At the rev-vdW-DF2//r2SCAN+rVV10 level, initially clean Ru(0001) after adsorption of 23.8 F atoms per nm² (surface area of 0.76 nm² per cell) (remark: a rebuilt layer, which a real surface needn't reach; r2SCAN+rVV10 missed its lab check on level shifts) shows an E$_{vac}$ − E$_F$ of 7.67 eV and a change in surface work function compared with the surface before modification of 2.44 eV. At the RPBE ΔSCF on r2SCAN+rVV10 geometries level, a Si atom (in C5H16NSi2; bonded to N and 3 C) of reacted SiMe3(NHSiMe3) (split into C5H16NSi2 (on Ru) and CH3 (on Ru)) on bare RuAl(110) (coverage 1.00 per nm²) (remark: its lab check passed, but had no case like this; other products may be lower) shows a BE(Si 2p3/2) relative to the Fermi edge with single-line experimental calibration of 100.80 eV. According to transition-state theory on r2SCAN+rVV10, the reaction O-SiMe2(NMe2)* + H2O → O-SiMe(NMe2)(OH)* + CH4 (co-reactant's ligand exchange; following O-H* + SiMe2(NMe2)2 → O-SiMe2(NMe2)* + HNMe2; the grafted Si is bonded to one O of the surface) on SiO$_2$(101) surface (α-cristobalite) bearing 4.9 OH/nm² as single silanols (A = 1.63 nm² per surface cell) (remark: this method missed its lab check on barriers; a higher saddle may lie on the way) has a log10(rate/s⁻¹) per free site from the gas at 1 Torr, 100 °C of -19.5, a log10(rate/s⁻¹) per free site from the gas at 1 Torr, 200 °C of -15.0, a log10(rate/s⁻¹) per free site from the gas at 1 Torr, 300 °C of -12.0, a log10(rate/s⁻¹) per free site from the gas at 1 Torr, 400 °C of -9.9, a base-10 logarithm of the rate constant (s⁻¹) at 100 °C, with the adsorbed state as the initial state of -17.9 and a base-10 logarithm of the rate constant (s⁻¹) at 200 °C, with the adsorbed state as the initial state of -11.5. At the ωB97M-V//ωB97X-D3(BJ) level, the process e⁻ + MoF(NH$_2$) → MoF⁻ + NH$_2$ (DEA, gas phase) (remark: not checked against measurements; a ground state's spin is unsure) shows a 0 K thermochemical threshold energy of 2.60 eV.